Within r²SCAN+D3(BJ), monoclinic Hf2SnSe4Te2 (C2/m) (on the lattice of Hf2TiSe4Te2) is found to have a mean distance to the nearest neighbour of 2.688 Å and a mean distance from the Sn site to its 6 nearest neighbours of 2.696 Å.

Within GGA-PBEsol, tetragonal AgCdAsS4 (I-4) is found to have an elastic constant C13 of 27.83 GPa, an elastic constant C33 of 43.88 GPa, an elastic constant C44 of 16.79 GPa, a Poisson's ratio (Hill average) of 0.324, a longitudinal speed of sound in a polycrystal of 3.309 km/s and a transverse speed of sound in a polycrystal of 1.687 km/s.